Calculated properties

Compound; Symmetry; System; Functional; Calculated VBM–CBM gap [eV]
tetragonal Al2Cu2Ag2ZrHf; No. 115; -; DFT-r2SCAN; 0.00
monoclinic Au2RbCs3As2; No. 6; -; DFT-HSE06; 1.43
tetragonal Bi5AlIn4; No. 82; -; DFT-HSE06; 0.00
Zr6RhSn; Pm-3; -; DFT-HSE06; 0.00
hexagonal Cd2MgSe3; No. 186; -; evGW0@PBEsol; 2.02
defect chalcopyrite Al2ZnTe4; -; -; DFT-HSE06; 2.51
FeCoNi2; P4/mmm; -; DFT-HSE06; 0.00
hexagonal LuCaNaH6; No. 174; -; DFT-HSE06; 4.22
Mo3AlNi2; P3m1; -; DFT-PBEsol; 0.00
hexagonal Ga3NiY3Si2; No. 189; -; DFT-PBEsol; 0.00
monoclinic SnSi7; No. 8; under biaxial strain of -0.8% in the (001) plane; evGW0@r2SCAN; 0.77
C11b AlCr2; No. 139; under biaxial strain of +0.8% in the (110) plane; DFT-PBEsol; 0.00